First-principles data

| compound | case | theory | remark | ⁷¹Ga NMR quadrupolar coupling parameter C_Q [MHz] |
|---|---|---|---|---|
| low-density a-InGaZnO4 (ρ = 5.53 g/cm³) | Ga atom (bonded to 5 O at 1.84 to 2.27 Å), defect-free quenched configuration #1 | r2SCAN with semicore states | such values missed their lab check; a learned potential made the glass | -22.6 |